Calculated properties

Experiment gives InI (Cmcm) an electronic permittivity of 7.7. r2SCAN+rVV10 shifted to the HSE06 gap gives InI (Cmcm) a refractive index extrapolated to infinite wavelength of 2.99, an ion-clamped dielectric constant of 8.94, an index of refraction at 589 nm of 3.76, a birefringence in the long-wavelength limit of 0.240, a Δn at 589 nm of 0.795 and a direct optical absorption onset E_onset at 1 μm⁻¹ of 1.66 eV.

r2SCAN shifted to the HSE06 gap predicts that K₂UTiS₆ (Cm, No. 8) has a refractive index extrapolated to infinite wavelength of 3.44, an ion-clamped dielectric constant of 11.8, an index of refraction at 589 nm of 2.46, a birefringence in the long-wavelength limit of 0.177, a Δn at 589 nm of 0.686 and a direct optical absorption onset E_onset at 1 μm⁻¹ of 1.06 eV.

r2SCAN shifted to the HSE06 gap gives Ba₂YAlO₅ (P2₁/c, No. 14) a refractive index extrapolated to infinite wavelength of 1.87, an ion-clamped dielectric constant of 3.48, an index of refraction at 589 nm of 1.89, a birefringence in the long-wavelength limit of 0.024, a Δn at 589 nm of 0.025 and an Abbe coefficient of 43.

r2SCAN+rVV10 shifted to the HSE06 gap predicts that C₁₄H₁₂BrF₃O₂ (P2₁, No. 4) has a refractive index extrapolated to infinite wavelength of 1.68, an ion-clamped dielectric constant of 2.81, an index of refraction at 589 nm of 1.71, a birefringence in the long-wavelength limit of 0.114, a Δn at 589 nm of 0.128 and an Abbe coefficient of 30.